Simulation summary

monoclinic CuAg4Al (space group Pm)
functional: LDA
remark: doubtful: it includes the strain energy of another functional's geometry
energy of mixing from Cu5Al and Ag5Al in the P2/m structure: 46.91 meV/atom

monoclinic Cu2Ag3Al (space group P2/m)
functional: PBE
remark: doubtful: the cell and its end members may not have kept one structure
energy of mixing from Cu5Al and Ag5Al in the P2/m structure: 80.88 meV/atom